Calculated properties

Within r2SCAN+rVV10, Ta(NMe2)5 adsorbed on fluorinated anatase TiO2(101), with 5.2 terminal F and 5.2 bridging F per nm² (intact molecule, surface coverage 0.86 nm^-2) (remark: the gap nearly closes, so it's sensitive to the cell and method) is found to have an adsorption-induced deformation energy of the surface of 0.79 eV, an adsorbate preparation energy of 0.86 eV, an adsorbate-surface interaction energy E_int at the adsorbed geometry of -3.36 eV and a nonlocal correlation contribution to the adsorption energy (dispersion) of -0.82 eV.